With r2SCAN+U shifted to the HSE06 gap, we obtain for MnO12S3Ti in No. 161 an optical absorption edge at 1 μm⁻¹ (direct transitions only) of 2.87 eV, a theoretical absorption onset energy minus bandgap of 0.00 eV, an optical absorption edge at 10 μm⁻¹ (direct transitions only) of 2.93 eV, a direct-transition absorption coefficient α(589 nm) of 0.00 per μm and a limiting efficiency of a 0.5-micrometre-thick solar cell based on the direct absorption spectrum of 3.9 %.

With r2SCAN+rVV10, we obtain for RbNaLa2Br8 in P2/m a nearest-neighbour La–Br distance of 2.87 Å, a nearest-neighbour Na–Br distance of 2.91 Å and a nearest-neighbour Rb–Br distance of 3.29 Å.

With DFT (r2SCAN), we obtain for Y2MoRu3 in R-3m an Y magnetic moment of -0.03 μ_B, a Mo magnetic moment of -0.04 μ_B and a Ru magnetic moment of 0.31 μ_B.

With DFT (r2SCAN), we obtain for F6HgSr2 in No. 71 a ΔE_hull of 7 meV/atom, a cohesive energy per atom of 4.39 eV atom⁻¹, a D_calc of 5.82 g/cm3 and a heat of formation with spin-orbit effects included of -3.350 eV atom⁻¹.